Simulation summary

| compound | case | functional | remark | raw formation energy of an added O atom with respect to O2 at 0 K [eV] |
|---|---|---|---|---|
| polar Pca2_1 Hf0.5Zr0.5O2(001) slab between the Ti faces of two TiN(111) electrodes shorted together | 8 cation planes thick, ordered alloy, rock-salt TiN strained to fit the film, abrupt single-domain model, polarization counted from cubic fluorite, polarized from bottom to top, with one added O atom between cation planes 1 and 2 from the bottom, one per 79 Å², neutral cell | LDA on r2SCAN+rVV10 geometries | not checked against measurements; the film became distorted at an interface | -2.86 |